Computed values

WOF3 (#19) / Boltzmann equation in r2SCAN+U (remark: without scattering by spins) / ratio of the lattice thermal conductivity in r2SCAN+U at 300 K in the best direction to that in the worst 1.5 / lattice thermal conductivity in r2SCAN+U at 300 K in the worst direction 1.87 W/(m K) / mean lattice thermal conductivity at 300 K by the Boltzmann equation in r2SCAN+U 2.41 W/(m K)
RbCrTiV2O8 (#8) / Boltzmann equation in r2SCAN+U (remark: without scattering by spins) / ratio of the lattice thermal conductivity in r2SCAN+U at 300 K in the best direction to that in the worst 3.3 / lattice thermal conductivity in r2SCAN+U at 300 K in the worst direction 3.99 W/(m K) / mean lattice thermal conductivity at 300 K by the Boltzmann equation in r2SCAN+U 7.25 W/(m K)
iron(II) dithionate (FeS2O6) (#2) / Boltzmann equation in r2SCAN+U (remark: without scattering by spins) / ratio of the lattice thermal conductivity in r2SCAN+U at 300 K in the best direction to that in the worst 1.6 / lattice thermal conductivity in r2SCAN+U at 300 K in the worst direction 1.67 W/(m K) / mean lattice thermal conductivity at 300 K by the Boltzmann equation in r2SCAN+U 2.08 W/(m K)
Ba2La4CuPtO10 (Cmmm) / Boltzmann equation in r2SCAN+U (remark: without scattering by spins) / ratio of the lattice thermal conductivity in r2SCAN+U at 300 K in the best direction to that in the worst 1.2 / lattice thermal conductivity in r2SCAN+U at 300 K in the worst direction 2.35 W/(m K) / mean lattice thermal conductivity at 300 K by the Boltzmann equation in r2SCAN+U 2.54 W/(m K)